DFT results

2H-WSe2, -4.5% equibiaxial strain in (0001) by MACE-MPA-0+D3(BJ) (machine-learned potential) → energy relative to the unstrained cell 63.09 meV/atom, mean in-plane stress, positive in tension -11.62 GPa
rocksalt LaSb, +1% equibiaxial strain in (001) by revPBE+D3(BJ)-ATM → energy relative to the unstrained cell 3.207 meV/atom, mean in-plane stress, positive in tension 1.484 GPa
trigonal ZrMo2O8 (space group P-3m1, trigonal), (0001)-plane biaxial strain: +1.5%, cell clamped out of plane by PET-OMat-S+D3(BJ) (machine-learned potential) → energy relative to the unstrained cell 3.634 meV/atom, mean in-plane stress, positive in tension 2.252 GPa
tetragonal AgAuF4 (space group I4/mcm, tetragonal), +2% equibiaxial strain in (001) by r²SCAN → energy relative to the unstrained cell 1.350 meV/atom, mean in-plane stress, positive in tension 1.028 GPa